1. HfO2 [Pca21], C on O's site, on the O site with 4 Hf neighbours at a mean 2.18 Å, net spin 1 μB at charge -1 and 0 μB at charge -2: DFT-r2SCAN (remark: such barriers missed their lab check, and real ones can be far lower) classical e⁻ capture barrier (CCD curve crossing, q$_{initial}$ = -1) 0.61 eV, Marcus electron-capture barrier, q = -1 0.61 eV, Marcus-theory energy barrier to hole capture, initial charge -2 0.47 eV
2. clean W(110), band of the W-O stretch of O bonded to Mo and W (mixed with the Mo-O stretch of O bonded to Mo and W; one mode per cell) at the reacting site after the step MoO2Cl2 → MoOCl2* + O*, cell area 1.1 nm²: r2SCAN+rVV10 (remark: such values missed their lab check in r2SCAN+rVV10; the product may have lower forms) ν̃_harm 447 cm^-1